First-principles data

When ordered SnS0.5Se0.5 (R-3m) (under biaxial strain of -0.5% in the (11-20) plane) is calculated with PET-OMat-S (machine-learned potential), the E(ε) − E(0) is 0.312 meV per atom and the mean in-plane stress σ∥ (positive = tensile) is -0.401 GPa.
When Al6PAs5 (Pm) is calculated with PET-OMat-S (machine-learned potential), the mean atomic volume is 23.1 Å³ per atom.
When TaVSi4 (P2) is calculated with LDA, the DOS near EF (about ±0.4 eV) is 0.380 states/eV per atom.
We ran optB88-vdW on TiF2Br2 (Cmmm) and found that its mean atomic volume is 24.4 Å³ per atom.
When ordered Ba0.5Sr0.5ZrO3 (Pmm2) is calculated with LDA, the mass density is 5.917 g/cm³, the average nearest-neighbor distance is 2.192 Å, the cell length a is 4.125 Å, the unit cell dimension b is 5.841 Å, the cell length c is 5.863 Å and the average distance from the Sr site to its 4 nearest neighbors is 2.745 Å.
We ran rev-vdW-DF2 on an isolated sheet of SnIn2Se4 and found that its electron work function is 5.45 eV.
When InGaAlP3 (Imm2) is calculated with PW91, the formation enthalpy is -0.44 eV/atom.
We ran PBEsol on Ag6ZnSn (Pmm2) and found that its Debye temperature ΘD from the average sound velocity is 215.6 K.
We ran AM05 on In5B2P4As3 (R3m) (remark: doubtful: it includes the strain energy of another functional's geometry) and found that its formation enthalpy is 0.17 eV/atom.
We ran PBEsol on ScAlO3 (R-3c) (10 GPa) and found that its electron band mass is 2.04 m₀.
When monoclinic GaAlO3 (C2/m) (under biaxial strain of -2% in the (001) plane) is calculated with PET-MAD-S 1.6 (machine-learned potential), the mean atomic volume is 9.7 Å³ per atom.
When TiWC (P3m1) (under biaxial strain of +1% in the (10-10) plane) is calculated with r²SCAN, the DOS near EF (about ±0.2 eV) is 0.232 states/eV per atom, the average Fermi velocity is 2.366 10⁵ m/s, the E(ε) − E(0) is 3.569 meV per atom and the mean in-plane stress σ∥ (positive = tensile) is 4.689 GPa.